compound; symmetry; system; theory; remark; result
bare Pt(111); -; reaction H2 → H* + H*, 1.07 nm² cell, gas at 10 Pa; transition-state theory on optB88-vdW//r²SCAN+rVV10; "r2SCAN+rVV10 missed its lab check on barriers; its electronic state is in doubt; no saddle was found"; log10 of the reactive sticking probability at 250 °C 0.0
an extra Be atom in amorphous InGaZnO4; -; charge +2, mean over cells; HSE06 on r²SCAN geometries; "not checked against measurements; a learned potential made the glass; a lower path may be missing"; overall barrier to travel 10 Å from the most stable position 2.63 eV
InGaZnO₄ in a low-density amorphous state at 5.53 g/cm³; -; O atom (bonded to 2 Ga and 1 Zn at 1.87 to 1.93 Å), sample 7, generated by quenching, no defect introduced; r²SCAN with semicore states; "such values missed their lab check; a learned potential made the glass"; ¹⁷O quadrupolar coupling constant C_Q 4.86 MHz
As dangling bond backed by one As atom, one Ga atom and one In atom near the Al₂O₃ interface with the As-terminated (001) face of In₀.₅Ga₀.₅As; -; 1.4 Å into the In0.5Ga0.5As from interface 2, the lower As-terminated (001) face of In0.5Ga0.5As against Al2O3, total charge 0, reaction: among the atoms of As• + HF, a step that breaks As-H and forms As-H; LC-ωPBE + transition-state theory with a kT/h prefactor; "one path at one site in one model; a more direct path may be much lower; the dangling bond's spin starts on another atom; more than one step, with one saddle converged; not checked against measurements"; "log10(kf/s⁻¹) with zero-point energy correction at 125 °C -22.6; log10(kf/s⁻¹) with zero-point energy correction at 400 °C -7.9"
gaseous AlCl(SH); -; name: chloro(sulfanyl)aluminium; ωB97X-D3(BJ); -; "Hirshfeld charge of the aluminum atom 0.35 e; Hirshfeld charge of the chlorine atom -0.22 e; Hirshfeld (stockholder) charge of the sulphanyl (SH) ligand -0.14 e; Hirshfeld Nα − Nβ for the Al atom 0.77; Hirshfeld Nα − Nβ for the Cl atom 0.09; Hirshfeld spin population on the sulfanyl ligand 0.14"
a-SiO₂ (4.1 OH/nm²); -; "bis(cyclopentadienyl)dimethylhafnium adsorbed on a full inhibitor layer of trimethoxy(propyl)silane (bound by Si(nPr)(OMe)3 + H* → SiC5H13O2* + CH4O; 2.8 per nm²), A = 1.45 nm², P = 10 Pa"; transition-state theory on r²SCAN+rVV10; "not checked against measurements; one patch of a glass that a learned potential made; the slab has a lower form; with estimated vibrations"; log10(equilibrium coverage) of the molecularly adsorbed species at 250 °C, as a fraction of sites and with reactions neglected -9.1
isolated neutral H–Zr diatomic system; -; lowest electronic state found, relative to the separated-atom limit; scalar-relativistic PBE0; not checked against measurements; "interaction energy at a separation of 0.6 Å 64.56 eV; interaction energy at a separation of 0.7 Å 38.50 eV; interaction energy at a separation of 0.8 Å 23.31 eV; interaction energy at a separation of 0.9 Å 14.09 eV; interaction energy at a separation of 1 Å 8.251 eV; interaction energy at a separation of 1.1 Å 4.415 eV"
monolayer MoS₂ capped with amorphous Al₂O₃; -; "O atom (bonded to 3 Al at 1.72 to 1.82 Å; 2.4 Å from the defect's centre; 2.6 Å into the amorphous Al2O3 from the interface) at an O dangling bond (backed by one Al) (charge -1; 1.3 Å into the amorphous Al2O3 from the interface) in a stack"; PBEsol ΔSCF on HSE06+D3(BJ) geometries; "atoms' shifts narrowly missed their lab check; one small model of the interface"; "XPS binding-energy shift of O 1s from the same atom's defect-free value -1.57 eV; initial-state contribution to the O 1s core-level shift relative to the same atom without the defect -1.58 eV; final-state (screening) contribution to the O 1s binding energy shift relative to the same atom in the defect-free structure 0.01 eV"
the reaction NH3* → NH2* + H* on Ir(111) precovered with 1.2 (EtCp) per nm²; -; 1.61 nm² cell; RPBE//rev-vdW-DF2; not checked against measurements; reaction energy at infinite separation of the adsorbed species 0.52 eV
aqueous Si-Si cleavage reaction between HF and the Si(SiH₃)F₂-SiH₃ cluster model of silicon; -; no further explicit waters, etchant at 1 mol/L, direct path with no adduct; LC-ωPBE-D3(BJ)/SMD//B3LYP-D4; this method missed its lab check; "relative Gibbs energy of the pre-reactive complex (25 °C, separated reactants as zero) 22.8 kJ/mol; Gibbs energy of the transition state relative to the separated reactants (Si-F forms, Si-Si breaks and H transfer, 25 °C) 167.7 kJ/mol; Gibbs free energy of the product complex relative to the separated reactants at 25 °C -117.5 kJ/mol"
H/Si(001)-(2×1) with ε∥ = −1.5%; -; "reaction Sn (second layer) + Si (top layer) → Sn (top layer) + Si (second layer) (direct exchange between the top two layers; the two bonded atoms swap places directly, with no adatom or vacancy to help), 2.29 nm² supercell"; rev-vdW-DF2//r²SCAN+rVV10; not checked against measurements; energy change of the reaction -0.04 eV
inner-site Si_N defect in an isolated MoSi₂N₄ monolayer; -; -; r²SCAN+rVV10+SOC; "the same atoms are lower as another defect; such values missed their lab check"; "acceptor ionization energy (0/−) 0.47 eV; charge-state transition level (0/−) under the CBM 1.43 eV; Fermi-level position of the 0/-1 charge-state transition, with the vacuum level as zero -5.01 eV"
the aqueous cleavage of the Si-N bond of Si(OH)3-NHBH2 (a cluster model of SiBN) by HF2⁻; -; 3 further explicit waters, etchant at 1 mol/L, associative path; ωB97M-V/C-PCM//B3LYP-D4; "this method missed its lab check; ωB97M-V's Si-N barriers are far below those from measured etch rates"; "overall free-energy barrier ΔG‡ (25 °C, largest climb from the reactants or any earlier minimum) 74.6 kJ/mol; lg(k/s⁻¹) per bond from Eyring theory at 25 °C and c(etchant) = 1 mol/L -0.3"
amorphous phase of In-Ga-Zn-O with 1:1:4 cation stoichiometry; -; 12 In atoms, sample 3, generated by quenching, no defect introduced; HSE06 on r²SCAN geometries; "such values missed their lab check, which had only other elements; a learned potential made the glass"; "mean absolute C_Q(¹¹⁵In) (all sites) 226 MHz; magnitude of the ¹¹⁵In quadrupole coupling constant C_Q averaged over the 8 atoms with 5 O nearest neighbors 210 MHz; magnitude of the ¹¹⁵In quadrupole coupling constant C_Q averaged over the 4 atoms with 6 O nearest neighbors 260 MHz"
clean Cu(111); -; "reaction AlMe2(OiPr) → AlMe(OiPr)* + Me* (AlMe2(OiPr) = isopropoxodimethylaluminium) at a full inhibitor layer of acetic acid (bound by AcOH → C2H3O2* + ½ H2; 6.7 per nm²), surface cell area 1.48 nm²"; r²SCAN+rVV10; "an unconfirmed saddle; the inhibitors move aside, over an unknown barrier"; "r‡(Al–C) for the reacting atoms 2.03 Å; r‡(Al–Cu) for the reacting atoms 3.22 Å; r‡(C–Cu) for the reacting atoms 2.35 Å"
clean Au(111); -; ordered monolayer of the phosphonic acid C18H39O3P (R-PO(OH)2 → RPO3H* + ½ H2, R = octadecyl), 4.58 molecules/nm², 1 per cell; rev-vdW-DF2; without the herringbone reconstruction; "no. of gauche bonds in tails 0 per cell; average number of bonds between adsorbate and surface, Nb 2 per molecule; average O–Au bond length (molecule–surface) 2.27 Å"
nitrogen incorporated in place of oxygen in an amorphous In-Ga-O network (In-to-Ga ratio of 3 to 1); -; average over sites; HSE06; "a learned potential made the glass; not checked against measurements, and a related check on crystals missed"; ΔE for filling V_O with ½N₂ (q = +2 → -1, EF = E_CBM, negative if favorable) 1.25 eV
interstitial nitrogen impurity at the (111) twin plane of NiSi (MnP prototype); -; 0.88 at/nm² of solute; RPBE; not checked against measurements; segregation energy relative to the equivalent site in bulk NiSi (negative if bound), most stable site -0.95 eV
O-transfer step from adsorbed CH₂CHO to the Mo(110) surface, CH₂CHO* → CH₂CH* + O*; -; -; harmonic transition-state theory on optB88-vdW//rev-vdW-DF2; the same calculation in rev-vdW-DF2 missed its lab check on barriers; "log10 of the rate constant of the forward reaction in s⁻¹ at 200 °C 8.1; log10 of the rate constant of the forward reaction in s⁻¹ at 300 °C 9.0; log10 of the rate constant of the forward reaction in s⁻¹ at 400 °C 9.6; base-10 logarithm of the per-site reverse rate constant in s⁻¹ at 300 °C and unit coverages -6.2"
baddeleyite (ZrO₂); -; nitrogen at an interstitial site (Nᵢ), charge +2, spin 1/2, about C1 symmetry, nucleus: O with 1 N at 1.35 Å and 3 Zr at 2.24 to 2.46 Å, 1.35 Å from the atom with the most spin; DD-PBE0 on HSE06 geometries; -; "a_iso(¹⁷O) -15.6 MHz; anisotropic ¹⁷O hyperfine coupling constant b (A∥ = a + 2b) -26.8 MHz; oxygen-17 quadrupole coupling constant (QCC) -11.4 MHz; site spin magnetisation (Voronoi-cell integration) 0.142 electrons"
SnO2 (P42/mnm) with Mo on 3.12% of the Sn sites (8.6×10²⁰ cm⁻³); -; periodic array of neutral dopants, at the undoped r2SCAN lattice, no spin-orbit coupling; LAK on r²SCAN geometries; not checked against measurements; "theoretical mean energy of the second-lowest majority-spin impurity band in the gap (above the valence band edge) 2.14 eV; theoretical bottom of the second-lowest majority-spin impurity band in the gap (above the valence band edge) 2.13 eV; theoretical top of the second-lowest majority-spin impurity band in the gap (above the valence band edge) 2.15 eV; filling of the second-lowest majority-spin impurity band in the gap 98 %; share on Mo of the second-lowest majority-spin impurity band in the gap 71 %; fraction of the second-lowest majority-spin in-gap impurity band localized on the neighbors of Mo 19 %"
Si; -; hydrogen at an interstitial site next to oxygen at an interstitial site (Hᵢ–Oᵢ), charge 0, spin 1/2, about Cs symmetry, nucleus: Si with 4 Si at 2.35 to 2.36 Å, 5.68 Å from the atom with the most spin, mean of 2 alike; HSE06; "this charge is never the stable one; probably depends on the cell's size; the isotropic part lacks core polarization"; "smallest-magnitude principal value of the ²⁹Si hyperfine tensor -34.2 MHz; middle principal silicon-29 HFC value by magnitude -34.8 MHz; largest-magnitude principal component of A(²⁹Si) -38.5 MHz"
a shorted capacitor of wurtzite AlN (0001) between Mo(110) electrodes; -; 8 cation planes thick, bcc Mo strained to fit the film, abrupt single-domain model; PBEsol on r²SCAN+rVV10 geometries; the same calculation in HSE06 missed its lab check; "electron barrier Φe at the interface with negative bound polarization charge 1.85 eV; electron barrier height for polarization directed toward the interface 2.44 eV; hole barrier Φh at the interface with negative bound polarization charge 2.39 eV; Schottky barrier for holes ΦBp (P toward the contact) 1.79 eV"
fluorine incorporated in place of oxygen in an amorphous oxide of In, Ga and Zn in the atomic ratio 1:2:1; -; first shell of the O site before the defect is introduced: Ga at 1.83 Å, In at 2.06 Å, Zn at 2.19 Å; DD-PBE0; "a learned potential made the glass; not checked against measurements; one site in one model; may include the glass's own relaxation; includes a lasting rearrangement of the glass"; charge-state transition level (+/−) under the CBM -0.25 eV
Pca2₁ HfO₂ with Ce on 12.5% of cation sites, the dopants filling neighbouring cation planes one after another along b; -; Hf₂₈Ce₄O₆₄ cell at its equilibrium lattice parameters; r²SCAN+rVV10; -; "Z*(Ce), mean 5.45 e; Z*(Hf), mean 5.27 e; Z*(O), mean -2.65 e"
cubic BAs; -; Cu substitutional on B; r2SCAN; the spin is unsure; "no. of unpaired e⁻ (charge 0) 0.0; no. of unpaired e⁻ (charge -1) 1; no. of unpaired e⁻ (charge -2) 0.0"
gas-phase reaction W(NtBu)2(OtBu)2 → W(NtBu)2(OH)(OtBu) + Me2C=CH2; -; -; transition-state theory on r²SCAN-D4//ωB97M-V; not checked against measurements; "log10 of the high-pressure-limit unimolecular rate constant k∞ in s⁻¹ at 200 °C -7.4; log10 of the high-pressure-limit unimolecular rate constant k∞ in s⁻¹ at 300 °C -3.6; log10 of the high-pressure-limit unimolecular rate constant k∞ in s⁻¹ at 400 °C -0.9"
clean W(110); -; "H2O adsorbed on a full inhibitor layer of ethanol (bound by EtOH → C2H5O* + ½ H2; 6.7 per nm²), surface cell area 1.48 nm²"; transition-state theory on r²SCAN+rVV10; "this method missed its lab check on layers' densities and losses; includes a rearrangement of the surface"; "Arrhenius E_des for intact molecular desorption at 250 °C 0.49 eV; log10(ν_des / s⁻¹) for desorption of the intact molecule at 250 °C 17.1; log10[k_des,mol (s⁻¹)] at 150 °C 11.2; log10[k_des,mol (s⁻¹)] at 250 °C 12.4"
polar orthorhombic (Pca21) Hf₀.₅Zr₀.₅O₂ with Al on 6.25% of the cation sites and compensating vacancies on 1.56% of the O sites; -; (111) film, +2% biaxial strain, Hf₁₅Zr₁₅Al₂O₆₃ SQS cell, single domain, axis 1 = long axis, axis 3 ∥ P (fluorite reference); r²SCAN+rVV10; -; "clamped-ion term e33^(0) 0.46 C/m2; internal-strain contribution to the piezoelectric constant e33 -1.68 C/m2; clamped-ion elastic stiffness C33 437 GPa"
gas-phase reaction Ru(C2H5)Cp(CO)2 + cyclo[CH2SiH2CH2SiH2] → Ru(CH2SiH2CH2SiH2CH2CH3)Cp(CO)2; -; "second reactant: a molecular model of a carbosilane ring of two Si; surface modeled: a low-k organosilicate"; transition-state theory with Eckart tunneling on r²SCAN-D4//ωB97X-D3(BJ); "not checked against measurements; part of the path wasn't followed, so the barrier may be higher"; "log10 k at 100 °C (high-pressure limit, k in cm³ molecule⁻¹ s⁻¹) -45.3; log10 k at 200 °C (high-pressure limit, k in cm³ molecule⁻¹ s⁻¹) -39.0; log10 k at 300 °C (high-pressure limit, k in cm³ molecule⁻¹ s⁻¹) -34.9; log10 k at 400 °C (high-pressure limit, k in cm³ molecule⁻¹ s⁻¹) -32.0"
Y; #194; slip by 1/3[1̄21̄0] on the (101̄1) plane; r2SCAN; not checked against measurements; "unstable SFE with out-of-plane relaxation only 446 mJ/m²; fractional slip displacement at the energy maximum, relaxed only along the plane normal 0.5; peak restoring shear stress from the GSFE curve, normal-only relaxation 4.17 GPa"
reaction IrH(PF3)4(g) + SiH3CH3(g) → IrSi(s) + 4 PF3(g) + 3/2 H2(g) + CH4(g); -; -; CCSD(T) with measured sublimation enthalpies and rev-vdW-DF2's formation energy of the solid; -; 298 K reaction enthalpy 0.77 eV